DFT-r2SCAN gives tetragonal IrRh2CaC (P4/mmm) a principal component of the electric field gradient at the rhodium site of 0.43 ×10²¹ V/m² and an EFG asymmetry parameter η at the Rh site of 0.13. DFT-r2SCAN predicts that tetragonal Ir2NiHf (P4/mmm) has a principal component of the electric field gradient at the hafnium site of -7.49 ×10²¹ V/m², a magnitude of e²qQ/h at the Hf site of 610 MHz and a highest nuclear quadrupole resonance frequency of hafnium of 131 MHz. DFT-r2SCAN predicts that tetragonal Au4Ag4Ca (I4/mmm) has a principal component of the electric field gradient at the gold site of 6.93 ×10²¹ V/m², an EFG asymmetry parameter η at the Au site of 0.71, a magnitude of e²qQ/h at the Au site of 91.7 MHz and a highest nuclear quadrupole resonance frequency of gold of 49.5 MHz. DFT-r2SCAN predicts that orthorhombic RbHgO3C3N3 (Pnma) has a principal component of the electric field gradient at the mercury site of -49.8 ×10²¹ V/m² and an EFG asymmetry parameter η at the Hg site of 0.29.